Task: estimate the DD-r2SCAN result for Sn on Si's site in α-quartz SiO2 (space group P3221) (in its lowest form at each charge) (remark: not checked against measurements).
Answer: relaxation volume in charge state 0 13.4 Å3, dE_f/dε for biaxial strain in the (001) plane, tension positive, q = 0 -54 meV/%, rate of change of the formation energy with uniaxial-stress tensile strain along [100], q = 0, lowest value over orientations -41 meV/% and rate of change of the formation energy with uniaxial-stress tensile strain along [100], q = 0, highest value over orientations 14 meV/%

Q: What does r2SCAN+rVV10 give for an O atom (bonded to C and Hf, and to W of the surface; one of 3 alike) of intact adsorbed Hf(OMe)4 on bare (110)-oriented tungsten surface (θ = 0.88 nm⁻²)?
A: The O-C bond distance is 1.42 angstrom, the O-Hf bond distance is 2.13 angstrom, the O–W(surf) bond length is 2.09 angstrom and the z coordinate relative to the highest non-hydrogen atom of the slab without adsorbate is 2.3 angstrom.

Q: What does PBEsol ΔSCF on r2SCAN+rVV10 geometries give for a surface Ga atom (bonded to 4 O; 2.0 Å below the surface's top heavy atom; one of 2 alike) of amorphous InGaZnO$_4$ surface with OH at an areal density of 6.9 nm⁻² (remark: its lab check passed, but had no case like this; one small patch, and a learned potential made the glass; the surface is metastable, as it has a lower form)?
A: The Ga 2p3/2 BE shift from the substrate signal is 0.21 eV.

Task: estimate the harmonic transition-state theory on RPBE//rev-vdW-DF2 result for CCCHCHCCO(ads) → CCHCHCC(ads) + CO(ads) on Mo(111) (remark: the saddle has no imaginary mode on a rigid slab).
Answer: 200 °C forward rate constant, log10(k/s⁻¹) 6.7, 300 °C forward rate constant, log10(k/s⁻¹) 7.9 and 400 °C forward rate constant, log10(k/s⁻¹) 8.7

Q: What does DFT-r2SCAN give for GaN (space group P63mc) (wurtzite structure, in tension along [0001], other stresses relaxed)?
A: The ε$_{trans}$ along [2$\bar{1}$$\bar{1}$0] at ε$_{axial}$ = +13.4% is -1.3 %, the ε$_{trans}$ along [2$\bar{1}$$\bar{1}$0] at ε$_{axial}$ = +15% is -1.2 % and the ε$_{trans}$ along [2$\bar{1}$$\bar{1}$0] at ε$_{axial}$ = +17.5% is -0.8 %.

Task: estimate the PBE0-D3(BJ)//ωB97X-D3(BJ) result for the gas-phase reaction Si(CH3)2(N(CH3)2)2 + SiH3NHSiH3 → Si(CH3)2(N(CH3)2)(N(SiH3)2) + HN(CH3)2 (second reactant: a molecular model of an imide bridge; surface modeled: silicon nitride) (remark: not checked against measurements).
Answer: ΔH‡ (298 K, singlet path, vs. separated reactants) 98.3 kJ mol⁻¹

Task: estimate the DFT-HSE06 result for the O$_\text{i}$–C$_\text{Si}$ pair in beta-silicon nitride (space group P6$_3$/m) (spin-1/2 center with charge -1 and roughly C1 symmetry) (remark: this charge is never the stable one).
Answer: N↑ − N↓ summed over all C atoms 0.00 electrons, N↑ − N↓ summed over all N atoms 0.98 electrons, N↑ − N↓ summed over all O atoms 0.00 electrons and N↑ − N↓ summed over all Si atoms 0.02 electrons

Q: What does r2SCAN+rVV10 give for Cl-covered Ir(111) at a coverage of 3.9 Cl atoms/nm², starting from the clean surface (0.76 nm² supercell) (remark: from a provisional projection)?
A: The mean chlorine–iridium ICOHP for added chlorine bound to 3 iridium atoms in a face-centered cubic hollow site is -1.68 eV and the Cl–Ir bond order ⟨ICOBI⟩ for added Cl with 3-fold Ir coordination in an fcc hollow is 0.24.

Task: estimate the HSE06+rVV10 on r2SCAN+rVV10 geometries result for single Y atom on freestanding 1H-MoS$_2$ monolayer with one S vacancy in the top S layer (remark: the same calculation in r2SCAN+rVV10 missed its lab check).
Answer: E$_{sheet}$ + E$_{free}$ atom − E$_{sheet}$+atom at the most stable site 6.32 eV, saddle-point energy for passing through, measured from the free-atom limit 0.25 eV, energy at the most stable site relative to an adatom on the pristine sheet -3.73 eV and energy at the through-sheet saddle point with respect to an adatom on the defect-free sheet 2.84 eV

Q: What does r2SCAN-D4//PBE0-D3(BJ) give for the gas-phase reaction BH2N(C(CH3)(NCH3))(CH3) → BH2N(C(CH3)(N))(CH3) + CH3 (remark: not checked against measurements)?
A: The heat of reaction, ΔH, at 298 K is 292.8 kJ mol⁻¹.

Q: What does transition-state theory on optB88-vdW//r2SCAN+rVV10 give for the reaction Ru(chd)(CO)3 → Ru(chd)(CO)2* + CO (Ru(chd)(CO)3 = tricarbonyl(1,3-cyclohexadiene)ruthenium) on a-TiO$_2$ slab with 4.1 surface OH per nm² (A = 1.46 nm², P = 10 Pa) (remark: not checked against measurements; one patch of a glass that a learned potential made)?
A: The decadic logarithm of the rate constant for release of the gaseous product from the surface in s⁻¹ at 250 °C is 13.0.

Q: What does PBE0-D3(BJ) give for gaseous [Sc(SiH3)3]2?
A: The shortest Sc-Si bond in the coordination sphere of the central atom is 2.723 angstrom, the d$_{max}$(Sc-Si), center to ligand is 2.824 angstrom, the IAO partial charge of the central Sc atom is 0.95 e, the net atomic charge of the central scandium atom by Bader partitioning is 1.65 e and the distance between the two central atoms is 2.905 angstrom.